formula & space group & method & remark & result \\
\hline
tetragonal bismuth cobaltite & P4mm, #99 & r²SCAN+U & - & E_AFM − E_FM at the same geometry -155.3 meV per magnetic atom; Δ(E_AFM − E_FM) per +1% volumetric strain 6.35 meV per magnetic atom; relative volume difference between parallel and antiparallel spin alignments (parallel minus antiparallel) 1.75 %; ferromagnetic moment size normalised to that in the antiparallel configuration 1.02; proportion of the energy gain from antiparallel spin ordering removed by expanding the cell volume by 1% 4.1 %; stabilisation energy of antiparallel over parallel spin order on the same fixed structure 155 meV per magnetic atom \\
Fe1 Nd1 O4 Sr1 & I4mm, #107 & r²SCAN+U & 4f moments left out & E_AFM − E_FM at the same geometry -240.2 meV per magnetic atom; Δ(E_AFM − E_FM) per +1% volumetric strain 6.08 meV per magnetic atom; ferromagnetic moment size normalised to that in the antiparallel configuration 1.02; relative volume difference between parallel and antiparallel spin alignments (parallel minus antiparallel) 0.66 %; proportion of the energy gain from antiparallel spin ordering removed by expanding the cell volume by 1% 2.5 %; stabilisation energy of antiparallel over parallel spin order on the same fixed structure 240 meV per magnetic atom \\
Ag2CoCrO4 & P-3m1 & r²SCAN+U & - & E_AFM − E_FM at the same geometry -29.0 meV per magnetic atom; Δ(E_AFM − E_FM) per +1% volumetric strain 4.51 meV per magnetic atom; relative volume difference between parallel and antiparallel spin alignments (parallel minus antiparallel) 0.46 %; ferromagnetic moment size normalised to that in the antiparallel configuration 1.02; magnitude of the change in the energy difference between parallel and antiparallel spin configurations on 1% volume expansion 4.51 meV per magnetic atom; magnitude of ΔV/V needed to equalise the energies of the two magnetic phases 4.6 % \\
F6 V1 W1 & R-3, #148 & r²SCAN+U & - & E_AFM − E_FM at the same geometry 11.5 meV per magnetic atom; Δ(E_AFM − E_FM) per +1% volumetric strain -0.49 meV per magnetic atom; relative volume difference between parallel and antiparallel spin alignments (parallel minus antiparallel) -0.62 %; ferromagnetic moment size normalised to that in the antiparallel configuration 1.01; magnitude of the change in the energy difference between parallel and antiparallel spin configurations on 1% volume expansion 0.49 meV per magnetic atom; magnitude of ΔV/V needed to equalise the energies of the two magnetic phases 14.9 % \\
F6 Mn1 Ni1 & R-3, #148 & r²SCAN+U & - & E_AFM − E_FM at the same geometry 5.8 meV per magnetic atom; Δ(E_AFM − E_FM) per +1% volumetric strain 0.69 meV per magnetic atom; relative volume difference between parallel and antiparallel spin alignments (parallel minus antiparallel) 0.65 %; ferromagnetic moment size normalised to that in the antiparallel configuration 1.01; magnitude of the change in the energy difference between parallel and antiparallel spin configurations on 1% volume expansion 0.69 meV per magnetic atom; magnitude of ΔV/V needed to equalise the energies of the two magnetic phases 7.0 % \\
YMn3Al4O12 & Im-3 & r²SCAN+U & - & E_AFM − E_FM at the same geometry -12.4 meV per magnetic atom; Δ(E_AFM − E_FM) per +1% volumetric strain 0.52 meV per magnetic atom; ferromagnetic moment size normalised to that in the antiparallel configuration 1.00; relative volume difference between parallel and antiparallel spin alignments (parallel minus antiparallel) 0.06 %; magnitude of the change in the energy difference between parallel and antiparallel spin configurations on 1% volume expansion 0.52 meV per magnetic atom; magnitude of ΔV/V needed to equalise the energies of the two magnetic phases 23.6 % \\
Sc3MnCo4 & Im-3m & DFT-r2SCAN & - & E_AFM − E_FM at the same geometry 86.4 meV per magnetic atom; Δ(E_AFM − E_FM) per +1% volumetric strain -2.03 meV per magnetic atom; relative volume difference between parallel and antiparallel spin alignments (parallel minus antiparallel) -1.19 %; ferromagnetic moment size normalised to that in the antiparallel configuration 1.06 \\
Sr2MnCd2As2O2 & I4/mmm & DFT-r2SCAN & - & E_AFM − E_FM at the same geometry -29.0 meV per magnetic atom; Δ(E_AFM − E_FM) per +1% volumetric strain 0.04 meV per magnetic atom; relative volume difference between parallel and antiparallel spin alignments (parallel minus antiparallel) 0.01 %; ferromagnetic moment size normalised to that in the antiparallel configuration 1.01; magnitude of the change in the energy difference between parallel and antiparallel spin configurations on 1% volume expansion 0.04 meV per magnetic atom; magnitude of ΔV/V needed to equalise the energies of the two magnetic phases 594.2 % \\
lanthanum nickel manganite & Fm-3m, #225 & r²SCAN+U & - & E_AFM − E_FM at the same geometry 53.3 meV per magnetic atom; Δ(E_AFM − E_FM) per +1% volumetric strain -0.50 meV per magnetic atom; relative volume difference between parallel and antiparallel spin alignments (parallel minus antiparallel) -0.07 %; ferromagnetic moment size normalised to that in the antiparallel configuration 1.02 \\
layered perovskite Rb2NiF4 & - & r²SCAN+U & - & E_AFM − E_FM at the same geometry -44.5 meV per magnetic atom; Δ(E_AFM − E_FM) per +1% volumetric strain 1.04 meV per magnetic atom; relative volume difference between parallel and antiparallel spin alignments (parallel minus antiparallel) 0.30 %; ferromagnetic moment size normalised to that in the antiparallel configuration 1.01; proportion of the energy gain from antiparallel spin ordering removed by expanding the cell volume by 1% 2.3 %; stabilisation energy of antiparallel over parallel spin order on the same fixed structure 44 meV per magnetic atom \\